## transition state for O diffusion into Pd(111), θ_O = 1.7 atoms/nm², between the lowest surface minimum and the lowest subsurface minimum at depth ≤ 2.15 Å
rev-vdW-DF2 results
maximum displacement of the host atoms: 0.94 Å
strain energy in the host matrix: 1.14 eV

## subsurface interstitial N under the Al/Sc-terminated Al3Sc(111) surface, 1.1 N atoms/nm², most stable site 2.15 to 4.3 Å deep
rev-vdW-DF2 results
maximum displacement of the host atoms: 0.17 Å
strain energy in the host matrix: 0.15 eV

## interstitial P in the subsurface of Ni/Si-terminated NiSi(111), axes b < a < c, 1.3 P atoms/nm², most stable site 2.15 to 4.3 Å deep
rev-vdW-DF2 results
remark: metastable, as a structure with a displaced host atom lies over 1 eV lower
maximum displacement of the host atoms: 0.65 Å
strain energy in the host matrix: 2.37 eV

## transition state for O diffusion into Nb(110), θ_O = 1.6 atoms/nm², between the lowest surface minimum and the lowest subsurface minimum at depth ≤ 2.15 Å
rev-vdW-DF2 results
maximum displacement of the host atoms: 0.58 Å
strain energy in the host matrix: 0.79 eV

## interstitial P in the subsurface of Al/Ir-terminated IrAl(110), P areal density 2.0 nm⁻², energetically preferred site between 2.15 and 4.3 Å deep
rev-vdW-DF2 results
remark: a whole plane shifted sideways, so it may depend on the slab's size; metastable, as a structure with a displaced host atom lies lower
maximum displacement of the host atoms: 0.77 Å
strain energy in the host matrix: 4.72 eV

## atomic oxygen adsorbed on the silicon-terminated (011) surface of IrSi, axes b < a < c, 1.3 O atoms/nm², most stable site
rev-vdW-DF2 results
maximum displacement of the host atoms: 0.25 Å
strain energy in the host matrix: 0.27 eV

## subsurface interstitial H under the Cu(111) surface, the most weakly bound atom of an adsorbed layer of 15.8 H atoms/nm² (8 per cell), with the others left on the surface, most stable site up to 2.15 Å deep
rev-vdW-DF2 results
remark: metastable, as a structure with another adatom moved lies lower
maximum host displacement Δr_max due to all H atoms in the cell: 0.20 Å
total host strain energy E_strain from all H atoms in the cell: 0.30 eV

## atomic N on the stepped Ir(211) surface, 1.4 N atoms/nm², most stable site
rev-vdW-DF2 results
maximum displacement of the host atoms: 0.17 Å
strain energy in the host matrix: 0.35 eV

## subsurface sulfur occupying an interstitial position in Ru(0001), S areal density 1.7 nm⁻², energetically preferred site between 2.15 and 4.3 Å deep
rev-vdW-DF2 results
remark: metastable, as a structure with a displaced host atom lies lower
maximum displacement of the host atoms: 0.33 Å
strain energy in the host matrix: 3.23 eV

## subsurface sulfur occupying an interstitial position in Al(111), energetically most favourable site up to 2.15 Å into the slab, at 2.0 S atoms per square nanometre
rev-vdW-DF2 results
remark: a host atom moved far off its site
maximum displacement of the host atoms: 1.29 Å
strain energy in the host matrix: 1.38 eV

## subsurface interstitial O under the Si-terminated TaSi2(10-12) surface, the most weakly bound atom of an adsorbed layer of 4.9 O atoms/nm² (5 per cell), with the others left on the surface, most stable site 2.15 to 4.3 Å deep
rev-vdW-DF2 results
maximum host displacement Δr_max due to all O atoms in the cell: 0.92 Å
total host strain energy E_strain from all O atoms in the cell: 3.29 eV

## Cl(ads) on the (Al,Ni)-terminated (110) face of NiAl, Cl areal density 1.4 nm⁻², minimum-energy site
rev-vdW-DF2 results
maximum displacement of the host atoms: 0.13 Å
strain energy in the host matrix: 0.14 eV

## atomic O on the Rh(110) surface, 1.6 O atoms/nm², most stable site
rev-vdW-DF2 results
maximum displacement of the host atoms: 0.08 Å
strain energy in the host matrix: 0.10 eV

## the transition state for diffusion of B into the Al-terminated RuAl(100) surface, 1.4 B atoms/nm², between its most stable site up to 2.15 Å deep and that 2.15 to 4.3 Å deep
rev-vdW-DF2 results
maximum displacement of the host atoms: 0.88 Å
strain energy in the host matrix: 2.56 eV

## S_ad on the (110) face of Mo, S areal density 1.8 nm⁻², minimum-energy site
rev-vdW-DF2 results
maximum displacement of the host atoms: 0.09 Å
strain energy in the host matrix: 0.17 eV

## atomic H on the Si-terminated tetragonal WSi2(112) surface, least strongly bound atom of the H adlayer (9.7 nm⁻², 8 per cell), lowest-energy site, other adatoms remaining on the surface
rev-vdW-DF2 results
maximum host displacement Δr_max due to all H atoms in the cell: 0.40 Å
total host strain energy E_strain from all H atoms in the cell: 0.33 eV

## subsurface F interstitial at the Al-terminated θ-CuAl₂(001) surface, 7 F adatoms per cell (9.6 nm⁻²), the most weakly bound one moved to its preferred site between 2.15 and 5 Å deep while the rest remain adsorbed
rev-vdW-DF2 results
remark: the layer reconstructs the surface, and other reconstructions may be lower
maximum host displacement Δr_max due to all F atoms in the cell: 2.55 Å
total host strain energy E_strain from all F atoms in the cell: 3.47 eV

## atomic H on the Ru/Si-terminated CsCl-type RuSi(110) surface, H areal density 1.4 nm⁻², minimum-energy site
rev-vdW-DF2 results
maximum displacement of the host atoms: 0.06 Å
strain energy in the host matrix: 0.05 eV

## interstitial fluorine just below the silicon-terminated (111) surface of C54-phase TiSi₂, axes a < b < c, the most weakly bound atom of an adsorbed layer of 10.3 F atoms/nm² (7 per cell), with the others left on the surface, most stable site up to 2.15 Å deep
rev-vdW-DF2 results
remark: the clean surface is partly reconstructed; the layer reconstructs the surface, and other reconstructions may be lower
maximum host displacement Δr_max due to all F atoms in the cell: 2.16 Å
total host strain energy E_strain from all F atoms in the cell: 4.43 eV

## interstitial oxygen just below the silicon-terminated (101̄2) surface of NbSi₂, O areal density 1.0 nm⁻², energetically preferred site between 2.15 and 4.3 Å deep
rev-vdW-DF2 results
maximum displacement of the host atoms: 0.66 Å
strain energy in the host matrix: 0.86 eV

## interstitial oxygen just below the silicon-terminated (111) surface of CoSi₂, weakest-bound of 5 O_ads per cell (10.1 nm⁻²) taken to its lowest-energy O_sub site ≤ 2.58 Å deep, the rest remaining O_ads
rev-vdW-DF2 results
remark: the layer reconstructs the surface, and other reconstructions may be lower; metastable, as a structure with a displaced host atom lies over 1 eV lower
maximum host displacement Δr_max due to all O atoms in the cell: 2.08 Å
total host strain energy E_strain from all O atoms in the cell: 4.84 eV